Simulation summary

T-phase (P42/nmc) HfO₂ (110) film with 6 layers of metal ions and vacuum on both sides, indexed on a 3.6 × 3.6 × 5.2 Å cell, with 2 NH3 taken up on each face per 26 Å² cell / one-shot HSE06 on r2SCAN+rVV10 orbitals and geometries (remark: not checked against measurements; the film left that phase as it relaxed, and what it became depends on the search; the phase may yet survive in DFT; the bare film was held to its symmetry) / adsorption energy per NH₃ relative to the bare film (negative if favorable): -1.248 eV